Computed values

RbKPtC₂ [P3m1] by evGW0@r2SCAN -> calculated VBM–CBM gap 1.69 eV
Al2BiSe [R-3m] by rev-vdW-DF2 (remark: without LO-TO splitting) -> highest Γ-point phonon frequency 246 cm⁻¹
AuGeTe4 [C2/m] by MACE-MPA-0 (machine-learned potential) -> bulk modulus B0 27 GPa
Rb₅Li₃O₄ [P4̄3m] by r²SCAN -> CBM effective mass 0.43 m_0
KTlBa₂Br₆ [R3] by r2SCAN+rVV10 -> formation energy from the elements -2.21 eV per atom
NaGaPH [P3m1] by PBEsol (remark: without LO-TO splitting) -> highest Γ-point phonon frequency 1515 cm⁻¹
Ca₄AsS₂Cl [I4/mmm] by PBEsol -> volume 23.5 Å3/atom
RuIr₇ [Fm3̄m] by GFN1-xTB (tight binding) -> arithmetic mean of the Voigt and Reuss shear moduli 120.0 GPa, aggregate Young's modulus Y (VRH) 302.5 GPa, single-crystal elastic constant C11 355.4 GPa, single-crystal elastic constant C12 138.3 GPa, single-crystal elastic constant C44 128.3 GPa, VRH Poisson's ratio 0.261
CdPb₂Zn₂Se₅ [R3m] by TASK -> CBM effective mass 0.73 m_0
3R-moly disulfide [R3m], -1.6% equibiaxial strain in (0001) by LDA -> calculated minimum vertical band gap 1.907 eV
ZrNiGeSi [Pmn21] by HSE06 -> calculated VBM–CBM gap 0.00 eV
CoCuAu8 [Cmmm] by PBEsol (remark: not the ground state) -> net magnetization 0.14 μ_B/atom
B₂NP [P3m1] by GFN1-xTB (tight binding) -> hole effective mass (harmonic mean over directions) 0.366 m_0, arithmetic mean of the Voigt and Reuss shear moduli 174.3 GPa, aggregate Young's modulus Y (VRH) 412.7 GPa, single-crystal elastic constant C11 435.2 GPa, single-crystal elastic constant C12 85.16 GPa
RbS₃Br [R3m] by r²SCAN -> formation energy from the elements -0.43 eV per atom
B1 scandium(III) nitride by PBEsol -> electronic density of states near the Fermi level (within about 0.2 eV) 0.031 states/eV per atom
AuSCl [P1̄] by HSE06+D3(BJ) -> calculated minimum vertical band gap 1.405 eV
bismuth orthoarsenate [I4₁/a], -1.5% equibiaxial strain in (110) by r2SCAN+D3(BJ)-ATM (remark: without LO-TO splitting) -> highest Γ-point phonon frequency 822 cm⁻¹
Cd2Hg2Se3S [C2] by Stillinger-Weber (force field) -> volume 27.1 Å3/atom
thortveitite-type scandium digermanate [C2/m], -1.5% equibiaxial strain in (100) by HSE06+BSE -> EB of the lowest-lying direct exciton 0.857 eV, lowest dipole-allowed exciton energy 5.571 eV, RI at 589 nm (incl. excitons) 1.961; vs measured: unstrained Sc2Ge2O7 (C2/m): refractive index = 1.847
Fe₂Cu₃ [I4/mmm] by MACE-MPA-0 (machine-learned potential) (remark: without LO-TO splitting) -> highest Γ-point phonon frequency 226 cm⁻¹
PdAu₂Zn₂ [R3̄m], external pressure of 3 GPa by SevenNet-0 (machine-learned potential) -> minimum optical phonon frequency ω_min at the Γ point (imaginary modes negative) 64.81 cm⁻¹
CoPb₂ [I4/mcm] by SevenNet-0 (machine-learned potential) -> volume 21.5 Å3/atom
Sr2Ag3In [Cm], at 3 GPa by rev-vdW-DF2 -> electronic density of states near the Fermi level (within about 0.2 eV) 0.573 states/eV per atom
AgGaP₂Se₂S₄ [P1] by HSE06+D3(BJ) -> CBM effective mass 0.30 m_0
KNaTiF₆ [P312], +3% equibiaxial strain in (101̄0), other strain components zero by PBEsol -> strain energy 4.237 meV/atom, average of the two in-plane principal stresses (tension taken as positive) 1.259 GPa
LaGaO₂S [P4mm] by SevenNet-l3i5+D3(BJ) (machine-learned potential) (remark: without LO-TO splitting) -> highest Γ-point phonon frequency 453 cm⁻¹
GaB3N4 [Pm], on the lattice of ScB3N4 by PET-MAD-S 1.6 (machine-learned potential) -> minimum optical phonon frequency ω_min at the Γ point (imaginary modes negative) 200.8 cm⁻¹
Rb₂VBr₄I₂ [C2/m] by PBEsol -> ρ 4.430 g/cc, ⟨dNN⟩ 2.792 Å, cell length a 12.99 Å, unit-cell edge length b 7.496 Å, cell length c 7.498 Å, angle between the a and c axes of the conventional cell 125.2 degrees
Ir₂MnAl [P4/mmm] by PBEsol+SOC -> electronic density of states near the Fermi level (within about 0.2 eV) 0.656 states/eV per atom, maximum local spin moment 3.506 μB, magnitude of the largest atomic orbital magnetic moment 0.052 μB
NiAuSn [I4/mmm], +0.75% axial strain in the [100] direction by SevenNet-0 (machine-learned potential) -> strain energy 0.284 meV/atom, uniaxial stress (tension positive) 0.684 GPa
HgCd₅S₃Se₃ [P3m1] by HSE06 (remark: without LO-TO splitting) -> highest Γ-point phonon frequency 289 cm⁻¹
TaMo₇ [P4/mmm] by SevenNet-0 (machine-learned potential) -> minimum optical phonon frequency ω_min at the Γ point (imaginary modes negative) -72.10 cm⁻¹